Simulation summary

Compound; Space group; Case; Method; Remark; Result; experiment
Sn3SiGe4; Cm; uniaxial [001] strain of +1.5%; r2SCAN meta-GGA; -; lowest Γ-point phonon frequency excluding acoustic modes (imaginary reported as negative) 40.75 cm-1; -
MoWGe2Si2; Cm; -; SevenNet-0 (machine-learned potential); -; lowest Γ-point phonon frequency excluding acoustic modes (imaginary reported as negative) 73.32 cm-1; -
Au3SF2; Immm; -; rVV10; -; lowest Γ-point phonon frequency excluding acoustic modes (imaginary reported as negative) -85.05 cm-1; -
SrIr2O6 (strontium iridium oxide); P-31m; -; r2SCAN meta-GGA; doubtful; lowest Γ-point phonon frequency excluding acoustic modes (imaginary reported as negative) 52.96 cm-1; -
titanite-type CaGe2O5; C2/c; uniaxial [010] strain of -2%; DFT (PBEsol); -; "lowest Γ-point phonon frequency excluding acoustic modes (imaginary reported as negative) 80.16 cm-1; direction-averaged optical dielectric constant 3.864; polarization-averaged long-wavelength refractive index 1.966"; -
C54 TiGe2; -; biaxially strained by +2% in the (100) plane; DFT-LDA; -; lowest Γ-point phonon frequency excluding acoustic modes (imaginary reported as negative) 93.29 cm-1; -
polar orthorhombic ZrO2; -; biaxially strained by -1% in the (010) plane; r2SCAN meta-GGA; -; "lowest Γ-point phonon frequency excluding acoustic modes (imaginary reported as negative) 123.9 cm-1; direction-averaged optical dielectric constant 5.051; polarization-averaged long-wavelength refractive index 2.247"; unstrained ZrO2 (phase not stated): electronic permittivity = 4.8 (refractive index squared), refractive index = 2.19
CdPb3Sn2S6 (cadmium lead tin sulfide); Pm; at p = 6 GPa; DFT (PBEsol); -; lowest Γ-point phonon frequency excluding acoustic modes (imaginary reported as negative) 20.95 cm-1; -
Ti2Au; I4/mmm; -; DFT-LDA; -; lowest Γ-point phonon frequency excluding acoustic modes (imaginary reported as negative) 129.6 cm-1; -
CuBiSeO; P4/nmm; biaxially strained by +1.5% in the (001) plane; DFT (PBEsol); -; lowest Γ-point phonon frequency excluding acoustic modes (imaginary reported as negative) 45.94 cm-1; -
Hf-Al-Mn compound HfAl2Mn3; P4/mmm; -; HISS; -; lowest Γ-point phonon frequency excluding acoustic modes (imaginary reported as negative) 104.2 cm-1; -
AuMg2GaO4 (gold magnesium gallium oxide); I-42m; -; DFT (PBEsol); -; lowest Γ-point phonon frequency excluding acoustic modes (imaginary reported as negative) -57.97 cm-1; -
Hf-Pd-Cu compound HfPdCu; P4/nmm; -; PET-OMat-S (machine-learned potential); -; lowest Γ-point phonon frequency excluding acoustic modes (imaginary reported as negative) 68.80 cm-1; -
K7TaO6; R3; -; r2SCAN meta-GGA; -; "lowest Γ-point phonon frequency excluding acoustic modes (imaginary reported as negative) 18.50 cm-1; direction-averaged optical dielectric constant 3.143; polarization-averaged long-wavelength refractive index 1.773; signed birefringence (n_ε − n_ω) -0.058"; -
Bi2Ba3O5Se; P4/mmm; same cell size and shape as Ba3In2O5Se; SevenNet-0 (machine-learned potential); -; lowest Γ-point phonon frequency excluding acoustic modes (imaginary reported as negative) -157.4 cm-1; -
W3SiGe5; C2; +3.6% shear deformation between [001] and [010]; PET-MAD-S 1.6 (machine-learned potential); -; lowest Γ-point phonon frequency excluding acoustic modes (imaginary reported as negative) 120.8 cm-1; -
Bi2VO5 (bismuth vanadium oxide); Cmc21; -; DFT (PBEsol); -; lowest Γ-point phonon frequency excluding acoustic modes (imaginary reported as negative) 61.73 cm-1; -
rutile TiO2; P42/mnm; at p = 2.5 GPa; r2SCAN meta-GGA; doubtful; lowest Γ-point phonon frequency excluding acoustic modes (imaginary reported as negative) 90.57 cm-1; -
AlIn3As2Sb2; Cmm2; uniaxial [010] strain of +0.5%; r2SCAN meta-GGA; -; lowest Γ-point phonon frequency excluding acoustic modes (imaginary reported as negative) 46.02 cm-1; -
TaWV2C4 (tantalum tungsten vanadium carbide); P2/m; -; DFT (PBEsol); -; lowest Γ-point phonon frequency excluding acoustic modes (imaginary reported as negative) -57.44 cm-1; -
AgAl3Bi2Te2 (silver aluminum bismuth telluride); P-4m2; -; DFT (PBEsol); -; "lowest Γ-point phonon frequency excluding acoustic modes (imaginary reported as negative) 31.93 cm-1; isotropic average of the lattice thermal conductivity tensor at 300 K 3.847 W/m-K; κ_L (⊥ c, 300 K) 4.583 W/m-K; orientation-averaged phonon thermal conductivity at 300 K for isotopically pure material 3.869 W/m-K"; -
Sr4CaSe3S2; Cm; -; DFT (PBEsol); -; "lowest Γ-point phonon frequency excluding acoustic modes (imaginary reported as negative) 80.56 cm-1; direction-averaged optical dielectric constant 5.259; polarization-averaged long-wavelength refractive index 2.293"; -
KLaS2 (potassium lanthanum sulfide); R-3m; uniaxial [1-100] strain of +1.5%; r2SCAN meta-GGA; -; "lowest Γ-point phonon frequency excluding acoustic modes (imaginary reported as negative) 93.59 cm-1; direction-averaged optical dielectric constant 4.342; polarization-averaged long-wavelength refractive index 2.084"; -
Y-Sc-Cu-Ga compound YScCu2Ga2; P-3m1; -; HSEsol; -; lowest Γ-point phonon frequency excluding acoustic modes (imaginary reported as negative) 92.96 cm-1; -